DFT results

Li2N2Sn [P-3m1, no. 164], (0001) surface
functional: r2SCAN
ionization energy: 2.91 eV

ReCo7Pd24 [Pm-3m], (111) surface
functional: r2SCAN
specific surface energy: 1.60 J/m²